Compound; Space group; System; Theory; Remark; Isotropic ¹⁷⁷Hf hyperfine coupling a [MHz]; Axial ¹⁷⁷Hf hyperfine coupling b (A∥ = a + 2b) [MHz]
monoclinic hafnium oxide; P2₁/c; W substituting for Hf paired with an O-site vacancy, charge +1, spin 1/2, on the O site with 4 Hf at a mean 2.20 Å, about C1 symmetry, nucleus: Hf with 7 O at 2.03 to 2.25 Å, 3.34 Å from the atom with the most spin; DD-PBE0 on HSE06 geometries; "hardly checked against measurements for such a metal; the isotropic part lacks core polarization"; 11.4; 0.51
tetragonal hafnium silicate (HfSiO₄); I4₁/amd; antisite Si on the Hf sublattice paired with a Hf-site vacancy, charge -1, spin 1/2, about C1 symmetry, nucleus: Hf with 8 O at 2.10 to 2.26 Å, 4.55 Å from the atom with the most spin; DD-PBE0 on HSE06 geometries; the isotropic part lacks core polarization; -1.31; -0.04
HZO (HfZrO₄); Pc; Mg substituting for Hf paired with Ti substituting for Hf, polar orthorhombic phase, Hf and Zr in alternate (001) planes, charge -1, spin 1/2, about C1 symmetry, nucleus: Hf with 7 O at 2.02 to 2.28 Å, 2.28 Å from the atom with the most spin; DD-PBE0 on HSE06 geometries; "this charge is never the stable one; the isotropic part lacks core polarization"; -14.4; -0.73